r2SCAN predicts that ordered Ta0.5Nb0.5Ni3 (P4/mmm, no. 123) has a V/N of 12 Å³/atom. r2SCAN+rVV10 predicts that a Cu1 Rb1 Se1(11-22) slab (P6_3/mmc, no. 194) has a surface energy γ of 0.4 J m⁻². r2SCAN gives the (111) surface of CoPt (Pmma) a WF of 5.0 eV. r2SCAN gives a N1 Sc3 Zn1(100) slab (Pm-3m, no. 221) a surface energy γ of 1.5 J m⁻². HSE06 with spin-orbit coupling where it matters, at 300 K gives LiSi2C2 (R-3m) a m*_DOS,h (HSE06) of 1.58 m_0. r2SCAN gives YCo3O6 (Cmcm) a calculated Eg of 1.9 eV. r2SCAN predicts that ReAl2 (I4/mmm) has a largest atomic magnetic moment of 0.49 μ_B, a μ_0M_s of 0.23 T and a magnitude of the spin polarisation of the Fermi-level density of states of 54 %. HSE06 gives BaWO3F2 (Pmn21) a calculated Eg of 5.5 eV.